DFT results

compound	symmetry	case	method	remark	binding energy (of the most stable configuration found, positive if they attract) [eV]
Ru	P63/mmc	Cl-F pair (Cl off-centre on a vacant Ru site and F off-centre on a vacant Ru site), 96-site supercell	r²SCAN	this method missed its lab check on indium's pairs in Cu and Ag; may include binding to the vacancies beside the guests; the two sharing one site, which wasn't tried, may be lower	1.488